Simulation summary

| compound | system | functional | remark | result |
|---|---|---|---|---|
| a-SiO2 slab with 4.1 surface OH per nm² | Mo(CO)6 adsorbed on a full inhibitor layer of benzotriazole (bound by benzotriazole + OH* → C6H4N3* + H2O; 2.1 per nm²), less one molecule per cell,, surface cell area 1.45 nm² | transition-state theory on rev-vdW-DF2//r2SCAN+rVV10 | not checked against measurements; one patch of a glass that a learned potential made; the reference layer relaxed to a lower form; the slab has a lower form; with estimated vibrations | Arrhenius desorption activation energy of the intact molecule at 250 °C 0.38 eV; log10 k_des (k_des in s⁻¹) for desorption of the intact molecule at 150 °C 11.8; log10 k_des (k_des in s⁻¹) for desorption of the intact molecule at 250 °C 12.7 |
| Si(100)-(2×1), with one OH and one H on each dimer, and every OH on the same side of the row, then modified (OH replaced by Cl: 3.4 per nm²) | recoil ejection of SiCl from the surface, kick along the outward normal to the group SiCl as a whole, which has 3 Si-Si bonds to the surface and whose Si lies 1.95 Å below the highest atom, 1.18 nm² cell at 0 K | HSE06 on r2SCAN geometries | the same calculation in r2SCAN missed its lab check on differences between elements' cohesive energies | single-point removal energy of neutral SiCl with no geometry optimization 6.34 eV |